[r²SCAN+SOC] LuTeCl (Pmmn): bandgap (r2SCAN, SOC included) = 1.32 eV
[r²SCAN+SOC] CaP2O6 (C2/c): bandgap (r2SCAN, SOC included) = 6.42 eV